Crystal, Space group, System, Method, Density of states within about 0.2 eV of the Fermi level [states/eV per atom]
HfTiGe2Si2(100) slab, C2, d_slab = 6.6 Å, PBE, 0.598
RuNi7Si4, C2/m, "(100) surface, 10.1 Å film", PBE, 0.619